- YScAl2N4 in C2: GGA-PBEsol (remark: doubtful) average electron effective mass 0.33 m₀
- TiSiC2 in P3m1, (0001) in-plane biaxial strain of +2.4%: DFT-LDA (remark: doubtful) average electron effective mass 0.28 m₀
- SnGe2SeTe2 in Imm2: mBJ (remark: doubtful: the gap is so narrow that the bands may be inverted) average electron effective mass 0.18 m₀
- TiRuO3 in R3c, 2.5 GPa: GLLB-SC average electron effective mass 1.83 m₀